- CuAl₂O₂S₂ (space group Imma), +1.5% [010] uniaxial strain, lateral dimensions fixed: GGA-PBEsol electronic density of states near the Fermi level (within about 0.4 eV) 0.258 states/eV per atom, ΔE vs. the undeformed cell 1.056 meV per atom, axial stress under uniaxial loading (tensile positive) 2.038 GPa
- C15 YAl₂: WC (remark: without LO-TO splitting) highest optical phonon frequency at Γ 407 cm^-1
- SrCaHfZrO6 (space group F-43m), at 12 GPa: r²SCAN calculated direct gap Eg,dir 4.192 eV
- SiGe₃ (space group P6̄m2), -1% [11̄00] uniaxial strain: B3PW91 calculated direct gap Eg,dir 1.379 eV
- Pb2CoZnS4 (space group P4/mmm): GGA-PBEsol cell length a 4.433 Å, lattice parameter c 9.810 Å, D_calc 5.746 g/cm³, average nearest-neighbor distance 2.363 Å, d_min(Zn–first shell) 2.128 Å, longest Zn bond length in the first coordination shell 2.128 Å
- HfV₂C₂Si (space group P3m1): GGA-PBE D_calc 7.597 g/cm³, average nearest-neighbor distance 2.188 Å, cell length a 3.091 Å, lattice parameter c 8.780 Å, first-shell ⟨d⟩ at the V site 2.101 Å
- ZrSi2O6 (space group C222), +4.5% biaxial strain in the (001) plane: PBE0@PBE calculated direct gap Eg,dir 7.571 eV
- low quartz (SiO₂), +1.5% biaxial strain parallel to (112̄0), zero out-of-plane strain: Tersoff (force field) ΔE vs. the undeformed cell 3.130 meV per atom, direction-averaged in-plane stress σip (positive for tension) 2.424 GPa
- Heusler MnRu₂Ge: PET-OMat-S (machine-learned potential) (remark: not the ground state) average volume per atom 14 Å³ per atom
- BaSrHf2O6 (space group P4/mmm), +4.5% shear strain between [110] and [001]: RPBE (remark: doubtful: the result may have an error that comes from the set-up or the analysis) me* 0.46 m₀
- BiSb₃Se₂Te₄, isolated sheet, -0.5% equibiaxial in-plane strain: PBE+D3(BJ) electron affinity χ 4.3 eV
- CuAu-type InGaP₂: GFN1-xTB (tight binding) wavenumber of the lowest-lying optical phonon at the Brillouin zone centre (negative if imaginary) 69.23 cm^-1